r²SCAN shifted to the HSE06 gap run on DyTmCu₂O₄ (P3̄m1, trigonal) (remark: 4f levels left out) finished: energy at which direct absorption first reaches 1 per micrometre = 4.07 eV, calculated onset energy in excess of the band gap Eg = 0.10 eV, energy at which direct absorption first reaches 10 per micrometre = 4.12 eV, linear absorption coefficient (direct transitions, 589 nm) = 0.00 per μm, ideal solar conversion efficiency of a 0.5 micron thick PV cell without phonon-assisted absorption = 0.0 %